Compound	Space group	System	Method	Remark	Result
CeNF	No. 166	on the lattice of ThNF	r2SCAN	-	bulk modulus 63 GPa
Cd2Mg6S5Te3	P3m1	-	r2SCAN	-	hole mass (harmonic mean over directions) 0.384 m_e
Zr₄CoNi₃Ge₄ (zirconium cobalt nickel germanide)	No. 121	-	PBEsol	-	energy of formation -0.80 eV per atom
Sb₂Se₂Te	No. 166	+1% uniaxial strain along [11-20]	r2SCAN+D3(BJ)	-	energy relative to the unstrained cell 0.550 meV/atom; uniaxial stress, positive in tension 0.609 GPa
Sr₃Sc₂O₆ (strontium scandium oxide)	No. 139	-	HSE06	-	lattice constant a 4.061 Å; lattice constant c 20.12 Å; density 4.492 g/cm³; mean distance to the nearest neighbour 2.138 Å
Li2MgSiS4	I-4	+2% biaxial strain in the (001) plane, other dimensions held	PBEsol	doubtful: two programs disagree under PBEsol	energy relative to the unstrained cell 3.943 meV/atom
intermetallic V₅Ir	No. 65	+3% biaxial strain in the (100) plane	r2SCAN	-	longest distance from V to its first shell of neighbours 3.047 Å; strain normal to the (100) plane -3.416 %
Sn2H2Cl4	P21/c	-	DD-r2SCANH	-	computed smallest direct gap 5.705 eV